Computed values

The (101) surface of Ti5Rh4Pt (P4/mmm, tetragonal) (5.7 Å film) was studied in DFT (PBEsol), where its work function Φ equals 4.21 eV. A neutral Te vacancy in a sheet of Cr2PdTe6 (36-atom cell) was studied in r2SCAN meta-GGA, where its work function Φ equals 5.27 eV. Within SG4, a (11-20) film of YPd2Sb (about 11 Å thick (on the ordered crystal's own axes), with Ag for the outermost Pd) is found to have a work function Φ of 4.15 eV. The (100) surface of PtSn2 (P21/c) (12.1 Å film) was studied in r2SCAN meta-GGA, where its work function Φ equals 4.32 eV. Within HSE06 hybrid DFT, the (101) surface of LaSc5Al4 (P4/mmm, tetragonal) (13.2 Å film) is found to have a work function Φ of 3.56 eV. The (001) surface of CaPd2Sb (Pnma, orthorhombic) (9.1 Å film) was studied in DFT-LDA, where its work function Φ equals 3.93 eV. Within rev-vdW-DF2, a free-standing 2D crystal of TaSSe (R3m, rhombohedral) (1 layer) (remark: doubtful) is found to have a work function Φ of 5.91 eV. The (001) surface of Ba7GaBi2O2 (I4/mmm) (14.4 Å film) was studied in optPBE-vdW, where its work function Φ equals 2.74 eV. Within r2SCAN meta-GGA, the (100) surface of BaFeSi3 (I4mm, tetragonal) (10.6 Å film) (remark: doubtful) is found to have a work function Φ of 3.12 eV. The (001) surface of YNi2Zn4 (P42/mnm, tetragonal) (8.0 Å film) was studied in optPBE-vdW, where its work function Φ equals 4.37 eV. Within r2SCAN meta-GGA, the (101) surface of V3Cr2Ru (P4/mmm, tetragonal) (11.0 Å film) is found to have a work function Φ of 3.87 eV. Within r²SCAN+D4, the (100) surface of Sr2As (I4/mmm, tetragonal) (4.8 Å film) is found to have a work function Φ of 2.13 eV. Within MS0, the (100) surface of CaCuAl (I4/mmm, tetragonal) (8.6 Å film) is found to have a work function Φ of 3.32 eV. The (11-20) surface of BaZn (P63/mmc) (11.5 Å film) was studied in r2SCAN meta-GGA, where its work function Φ equals 2.58 eV. Within r2SCAN meta-GGA, the (101) surface of Ni8P (I4/mmm, tetragonal) (9.4 Å film) (remark: doubtful) is found to have a work function Φ of 4.56 eV. A (110) film of Ba4Mg5Y (about 12 Å thick (on the ordered crystal's own axes), with Ca for the outermost Ba) was studied in HSE06 hybrid DFT, where its work function Φ equals 3.00 eV. A free-standing 2D crystal of ZrTi2SnSe8 (C2/m, monoclinic) (2 layers) was studied in r2SCAN meta-GGA, where its work function Φ equals 5.86 eV. Within HSE06 hybrid DFT, the (11-20) surface of ZrNb3N4 (P-6m2, hexagonal) (4.5 Å film) is found to have a work function Φ of 3.84 eV. The (010) surface of RuBiSb (P21/c, monoclinic) (10.2 Å film) was studied in HSE06 hybrid DFT, where its work function Φ equals 4.60 eV. Within r2SCAN meta-GGA, the (11-20) surface of BaCa2Mg2In2 (R-3m, rhombohedral) (5.1 Å film) is found to have a work function Φ of 3.11 eV. The (001) surface of In2Sn (C2/m, monoclinic) (13.0 Å film) was studied in MS-B86bl, where its work function Φ equals 4.03 eV. The (100) surface of ZrAgAl (Cmcm, orthorhombic) (9.3 Å film) was studied in HSE06 hybrid DFT, where its work function Φ equals 3.54 eV. Within HSE06 hybrid DFT, the (11-20) surface of MgScAu2Si2 (P-6m2, hexagonal) (6.3 Å film) is found to have a work function Φ of 4.28 eV. A thin film exposing the (100) face of Ag2Sn (about 7 Å thick) was studied in N12, where its work function Φ equals 3.92 eV.